crystal	case	theory	remark	result
reaction SiHCl3* → SiHCl2* + Cl* on Ni/Si-terminated NiSi(111) with 1.9 dmap (1-dimethylamino-2-propoxide) per nm² preadsorbed	1.54 nm² cell, dmap: 1-dimethylamino-2-propoxide	harmonic transition-state theory on RPBE//rev-vdW-DF2	the layer has a lower arrangement that the search missed; the saddle is mainly another motion than the bond's breaking	log10 of the backward rate constant in s⁻¹ (300 °C, per site at unit coverages) -8.5
reaction Si3H8* → SiH3SiHSiH3* + H* on Ni-terminated δ-Ni2Si(100) (axes b < a < c) precovered with 5.7 CO per nm²	1.05 nm² cell	harmonic transition-state theory on optB88-vdW//rev-vdW-DF2	the same calculation in rev-vdW-DF2 missed its lab check on clean surfaces' barriers; the layer rearranges into a higher form than its reference, and a lower one may exist; an adsorbate has partly split	log10 of the backward rate constant in s⁻¹ (300 °C, per site at unit coverages) 7.1
reaction Ru(CH2CHCHCH2)(PhEt)* → Ru(cyclo[C(CHCH3)CHCHCHCHCH])(CH2CHCHCH2)* + H* on Ru(0001)	PhEt: ethylbenzene	harmonic transition-state theory on optB88-vdW//rev-vdW-DF2	the same calculation in rev-vdW-DF2 missed its lab check on barriers; an adsorbate's ring lies on the surface, and has nearly left its metal; the barrier may be far too high, as the path may not begin at the reactant's lowest pose	log10 of the backward rate constant in s⁻¹ (300 °C, per site at unit coverages) -1.0
reaction Rh(Cp)* → Rh(cyclo[CCHCHCHCH])* + H* on Rh(111)	-	harmonic transition-state theory on r2SCAN+rVV10//rev-vdW-DF2	the same calculation in rev-vdW-DF2 missed its lab check on barriers; an adsorbate's ring lies on the surface, and has nearly left its metal; the slab's lower magnetic state isn't used	log10 of the backward rate constant in s⁻¹ (300 °C, per site at unit coverages) 2.1
reaction H2* → 2 H* on Al-terminated RuAl(100) precovered with 3.7 N(CH3)2 per nm²	1.07 nm² cell	harmonic transition-state theory on r2SCAN+rVV10//rev-vdW-DF2	the same calculation in rev-vdW-DF2 missed its lab check on clean surfaces' barriers; the layer has a lower arrangement that the search missed; counts from the reactant's rearranged layer	log10 of the backward rate constant in s⁻¹ (300 °C, per site at unit coverages) -0.7; log10 of the reaction probability per collision from the gas (300 °C, if the layer doesn't block it) -9.1
reaction Ir(CH2CHCHCH2)(Cp)* → Ir(cyclo[CCHCHCHCH])(CH2CHCHCH2)* + H* on Ir(100)	-	harmonic transition-state theory on r2SCAN+rVV10//rev-vdW-DF2	the same calculation in rev-vdW-DF2 missed its lab check on barriers; an adsorbate's ring lies on the surface, and has nearly left its metal	log10 of the backward rate constant in s⁻¹ (300 °C, per site at unit coverages) -32.9
the reaction SiH2I2* → SiHI2* + H* on Si-terminated Mo3Si(110) precovered with 3.0 CO per nm²	1.35 nm² cell	harmonic transition-state theory on optB88-vdW//rev-vdW-DF2	the same calculation in rev-vdW-DF2 missed its lab check on clean surfaces' barriers	log10 of the backward rate constant in s⁻¹ (300 °C, per site at unit coverages) 9.3; log10 of the reaction probability per collision from the gas (300 °C, if the layer doesn't block it) 0.0
AlH(CH3)2Cl* + Cu* → AlH(CH3)Cl* + Cu(CH3)* on θ-CuAl2(101) with mixed Al/Cu termination	-	harmonic transition-state theory on optB88-vdW//rev-vdW-DF2	the same calculation in rev-vdW-DF2 missed its lab check on barriers; the saddle is only one stage's, and another may be higher; the barrier may be far too high, as the path may not begin at the reactant's lowest pose; DFT didn't follow the whole path	log10 of the backward rate constant in s⁻¹ (300 °C, per site at unit coverages) 7.2